Formula & Symmetry & Method & Result \\
\hline
tetragonal CaYNi$_4$Si$_4$ (calcium yttrium nickel silicide) & P4/mmm & DFT (r2SCAN) & imaginary dielectric function ε$_2$ (interband only) at 3 eV 8.7; imaginary dielectric function ε$_2$ (interband only) at 5 eV 7.3 \\
Mg3Pt2Zn & Cmmm & DFT (r2SCAN) & imaginary dielectric function ε$_2$ (interband only) at 3 eV 5.8; imaginary dielectric function ε$_2$ (interband only) at 5 eV 3.8 \\
tetragonal Co$_2$BaGeP & I4mm & DFT (r2SCAN) & imaginary dielectric function ε$_2$ (interband only) at 0.5 eV 31; imaginary dielectric function ε$_2$ (interband only) at 0.75 eV 24; imaginary dielectric function ε$_2$ (interband only) at 1 eV 22; imaginary dielectric function ε$_2$ (interband only) at 1.25 eV 21; imaginary dielectric function ε$_2$ (interband only) at 1.5 eV 20; imaginary dielectric function ε$_2$ (interband only) at 2 eV 12 \\
tetragonal intermetallic La$_2$Pt$_2$Ag & P4/mbm & DFT (r2SCAN) & imaginary dielectric function ε$_2$ (interband only) at 0.5 eV 59; imaginary dielectric function ε$_2$ (interband only) at 0.75 eV 35; imaginary dielectric function ε$_2$ (interband only) at 1 eV 38; imaginary dielectric function ε$_2$ (interband only) at 1.25 eV 27; imaginary dielectric function ε$_2$ (interband only) at 1.5 eV 18; imaginary dielectric function ε$_2$ (interband only) at 2 eV 11 \\
monoclinic CoVY$_2$Si$_2$C & Cm & DFT (r2SCAN) & imaginary dielectric function ε$_2$ (interband only) at 3 eV 14; imaginary dielectric function ε$_2$ (interband only) at 5 eV 8.1 \\
rhombohedral intermetallic YMg$_2$Au$_4$In & R-3m & DFT (r2SCAN) & imaginary dielectric function ε$_2$ (interband only) at 0.5 eV 74; imaginary dielectric function ε$_2$ (interband only) at 0.75 eV 53; imaginary dielectric function ε$_2$ (interband only) at 1 eV 43; imaginary dielectric function ε$_2$ (interband only) at 1.25 eV 39; imaginary dielectric function ε$_2$ (interband only) at 1.5 eV 24; imaginary dielectric function ε$_2$ (interband only) at 2 eV 16 \\
orthorhombic Ti$_2$VC$_3$ (titanium vanadium carbide) & Immm & DFT (r2SCAN) & imaginary dielectric function ε$_2$ (interband only) at 0.5 eV 15; imaginary dielectric function ε$_2$ (interband only) at 0.75 eV 21; imaginary dielectric function ε$_2$ (interband only) at 1 eV 14; imaginary dielectric function ε$_2$ (interband only) at 1.25 eV 11; imaginary dielectric function ε$_2$ (interband only) at 1.5 eV 12; imaginary dielectric function ε$_2$ (interband only) at 2 eV 18 \\
monoclinic intermetallic Ca$_3$Rh$_4$Ga$_2$ & C2/m & DFT (r2SCAN) & imaginary dielectric function ε$_2$ (interband only) at 0.5 eV 56; imaginary dielectric function ε$_2$ (interband only) at 0.75 eV 29; imaginary dielectric function ε$_2$ (interband only) at 1 eV 26; imaginary dielectric function ε$_2$ (interband only) at 1.25 eV 23; imaginary dielectric function ε$_2$ (interband only) at 1.5 eV 22; imaginary dielectric function ε$_2$ (interband only) at 2 eV 16 \\
ZrTi3N4 & Pm-3m & DFT (r2SCAN) & imaginary dielectric function ε$_2$ (interband only) at 3 eV 1.7; imaginary dielectric function ε$_2$ (interband only) at 5 eV 7.1 \\
rhombohedral intermetallic Ba$_3$Ni$_7$Al$_2$ & R-3m & DFT (r2SCAN) & imaginary dielectric function ε$_2$ (interband only) at 3 eV 8.5; imaginary dielectric function ε$_2$ (interband only) at 5 eV 6.5 \\
tetragonal HfV$_2$H$_4$ (hafnium vanadium hydride) & I4$_1$/a & DFT (r2SCAN) & imaginary dielectric function ε$_2$ (interband only) at 0.5 eV 68; imaginary dielectric function ε$_2$ (interband only) at 0.75 eV 48; imaginary dielectric function ε$_2$ (interband only) at 1 eV 39; imaginary dielectric function ε$_2$ (interband only) at 1.25 eV 31; imaginary dielectric function ε$_2$ (interband only) at 1.5 eV 27; imaginary dielectric function ε$_2$ (interband only) at 2 eV 26 \\
Mg2Ir2P & P4/mbm & DFT (r2SCAN) & imaginary dielectric function ε$_2$ (interband only) at 3 eV 13; imaginary dielectric function ε$_2$ (interband only) at 5 eV 7.3 \\
ScRh6Ir & Fm-3m & DFT (r2SCAN) & imaginary dielectric function ε$_2$ (interband only) at 3 eV 14; imaginary dielectric function ε$_2$ (interband only) at 5 eV 7.3 \\
tetragonal intermetallic SrMg$_2$PtZn & I4mm & DFT (r2SCAN) & imaginary dielectric function ε$_2$ (interband only) at 3 eV 6.5; imaginary dielectric function ε$_2$ (interband only) at 5 eV 2.7 \\
cubic intermetallic YIr$_4$In & F-43m & DFT (r2SCAN) & imaginary dielectric function ε$_2$ (interband only) at 3 eV 13; imaginary dielectric function ε$_2$ (interband only) at 5 eV 9.2 \\
tetragonal intermetallic Ti$_2$TaCu & P4/mmm & DFT (r2SCAN) & imaginary dielectric function ε$_2$ (interband only) at 3 eV 14; imaginary dielectric function ε$_2$ (interband only) at 5 eV 13 \\